DFT results

According to DFT (r2SCAN), Ag5Cl (P-3m1) has a net magnetization of 0.0 μB per atom.

At the hybrid DFT (HSE06) level, tetragonal Rb2SrSnO4 (I-4) shows a net magnetization of 0.0 μB per atom.

At the DFT (r2SCAN) level, cubic LiBa2IrO6 (Fm-3m) shows a net magnetization of 0.0 μB per atom.

At the DFT (r2SCAN) level, rhombohedral Ca4Ni13 (R-3m) (remark: the magnetic order is undecided) shows a net magnetization of 0.0 μB per atom.

According to r2SCAN+rVV10, monoclinic TlTaF8 (C2/c) has a net magnetization of 0.0 μB per atom.

At the DFT (r2SCAN) level, orthorhombic Hf9N8Te8 (Pmm2) shows a net magnetization of 0.0 μB per atom.

According to DFT (r2SCAN), tetragonal KNaY2ZrSb2Cl2 (P4/nmm) has a net magnetization of 0.0 μB per atom.

According to r2SCAN+rVV10, hexagonal CsHf3ZrN5 (P63mc) has a net magnetization of 0.0 μB per atom.